{"formula": "H-covered Si(001)-2×1, strained by −1.5% in its plane", "case": "reaction PH3(g) + H* → PH2* + H2(g) (exchange with a surface group; the two bonds swap partners) at a surface Si atom, 2.29 nm² cell", "xc": "RPBE//r2SCAN+rVV10", "remark": "not checked against measurements", "adsorption energy of the reactant before it reacts (negative values mean binding) [eV]": 0.22, "reaction energy from separated reactants to separated products [eV]": -0.05, "reaction energy from separated reactants to adsorbed products, before desorption [eV]": -0.04, "product desorption energy [eV]": -0.01}
{"formula": "α-cristobalite SiO2(101) with an F coverage of 4.9 nm⁻²", "case": "ligand transfer F* + BCl3 → Cl* + BFCl2, which hands Cl to a top Si atom (originally bonded to 3 O and 1 F), 1.63 nm² surface cell", "xc": "ωB97M-V//r2SCAN+rVV10 with a CCSD(T) cluster correction", "remark": "not checked against measurements", "ΔE_ads before reaction (negative if bound) [eV]": -0.33, "reaction energy from the separated reactants to the separated products [eV]": -0.04, "reaction energy from the separated reactants to the adsorbed products, before desorption [eV]": -0.35, "E_des of the gaseous product [eV]": 0.32}
{"formula": "H-terminated Si(001)-(2×1) except at the reaction site", "case": "reaction Si2H6(g) → SiH3* + SiH3* (dissociative adsorption; SiH3 goes to the Si atom and SiH3 to the Ge atom) at the two atoms of one dimer (bare Si and bare Ge), 2.36 nm² surface cell", "xc": "ωB97M-V//r2SCAN+rVV10 with a CCSD(T) cluster correction", "remark": "not checked against measurements", "adsorption energy of the reactant before it reacts (negative values mean binding) [eV]": -0.57, "reaction energy relative to the separated reactants [eV]": -2.55}
{"formula": "bare Ge(001)-(2×1) surface, biaxial strain +1.5%", "case": "reaction BH3(g) → BH2* + H* (dissociative adsorption) at the two atoms of one dimer (bare Ge and bare Ge), 2.64 nm² surface cell", "xc": "RPBE//r2SCAN+rVV10", "remark": "not checked against measurements", "adsorption energy of the reactant before it reacts (negative values mean binding) [eV]": -0.90}